Task: estimate the r2SCAN result for neutral v(Si) in La2 O4 Se1 Si1 (space group Pbcm, no. 57) (Si-rich).
Answer: E_f (unrelaxed) 14.98 eV and net moment change 0.0 μ_B

Q: What does r2SCAN+rVV10 with HSE06 band edges give for Li on Cd's site in MgCd4S5 (space group R3m) (site 3a at 0 0 0.8, in the growth that favours it most)?
A: The ΔEf(q = +1) with the Fermi energy at the VBM is 1.04 eV, the ΔEf(q = 0) with the Fermi energy at the VBM is 1.11 eV and the ΔEf(q = -1) with the Fermi energy at the VBM is 1.53 eV.